First-principles data

formula  symmetry  case  theory  remark  result
silicon  -  substitutional Pt impurity complexed with a substitutional As impurity, most stable geometry for each charge state  r²SCAN  -  relaxation volume (charge 0) 0.6 Å³; slope of the formation energy with tensile biaxial strain in the (001) plane (charge 0, minimum over orientations) -59 meV/%; slope of the formation energy with tensile biaxial strain in the (001) plane (charge 0, maximum over orientations) 22 meV/%; slope of the formation energy with tensile strain under uniaxial stress along [110] (charge 0, minimum over orientations) -52 meV/%; slope of the formation energy with tensile strain under uniaxial stress along [110] (charge 0, maximum over orientations) 68 meV/%
α-quartz silica  P3$_2$21  substitutional P on the Si site complexed with substitutional Ga on the Si site, most stable geometry for each charge state  HSE06  not checked against measurements  relaxation volume (charge +1, Fermi level at the valence band top) -1.1 Å³; relaxation volume (charge +1, Fermi level at the conduction band bottom) 15.7 Å³